Computed values

With OFR2, we obtain for Pb1 Si3 Sn6 in R3m, No. 160 (on the lattice of Sn6GeSi3) a near-Fermi-level density of states (DOS, window half-width ≈ 0.2 eV) of 0.166 states/eV per atom. Calculations on Al2 Ni1 Ru1 in Fm-3m, No. 225 with LDA (VWN) yield a near-Fermi-level density of states (DOS, window half-width ≈ 0.2 eV) of 0.404 states/eV per atom and an average v_F of 4.526 10⁵ m/s.